Calculated properties

Sn_W in a-Ta40W35Si25, site-averaged | PBEsol on r2SCAN geometries (remark: not checked against measurements; a learned potential made the glass; only 1 site gave a value; sites were chosen for an easy hop of the host's atom) | binding energy to a neighboring W vacancy (positive = attractive) 0.15 eV | migration barrier into a neighboring W vacancy 1.04 eV | activation energy offset from tungsten self-diffusion by vacancy hopping (migration energy difference minus vacancy binding energy) -1.84 eV
Pt_W in a-W64B20N16, site-averaged | PBEsol on r2SCAN geometries (remark: not checked against measurements; a learned potential made the glass; sites were chosen for an easy hop of the host's atom) | binding energy to a neighboring W vacancy (positive = attractive) 0.32 eV | migration barrier into a neighboring W vacancy 0.42 eV | activation energy offset from tungsten self-diffusion by vacancy hopping (migration energy difference minus vacancy binding energy) -0.64 eV
Si_W in a-W2N, site-averaged | PBEsol on r2SCAN geometries (remark: not checked against measurements; a learned potential made the glass; some hops differ from the host atom's; sites were chosen for an easy hop of the host's atom) | binding energy to a neighboring W vacancy (positive = attractive) -0.21 eV
Ta on W's site in amorphous Ru46W28N26, mean over sites | PBEsol on r2SCAN geometries (remark: not checked against measurements; a learned potential made the glass; only 2 sites gave a value; sites were chosen for an easy hop of the host's atom) | binding energy to a neighboring W vacancy (positive = attractive) -0.13 eV | migration barrier into a neighboring W vacancy 1.09 eV | activation energy offset from tungsten self-diffusion by vacancy hopping (migration energy difference minus vacancy binding energy) -0.07 eV
V on W's site in amorphous Ru46W28N26, mean over sites | PBEsol on r2SCAN geometries (remark: not checked against measurements; a learned potential made the glass; only 2 sites gave a value; sites were chosen for an easy hop of the host's atom) | binding energy to a neighboring W vacancy (positive = attractive) -0.05 eV | migration barrier into a neighboring W vacancy 0.75 eV | activation energy offset from tungsten self-diffusion by vacancy hopping (migration energy difference minus vacancy binding energy) -0.50 eV
Ru_W in a-WN, site-averaged | r²SCAN (remark: not checked against measurements; a learned potential made the glass; sites were chosen for an easy hop of the host's atom) | binding energy to a neighboring W vacancy (positive = attractive) -0.34 eV | activation energy offset from tungsten self-diffusion by vacancy hopping (migration energy difference minus vacancy binding energy) -0.10 eV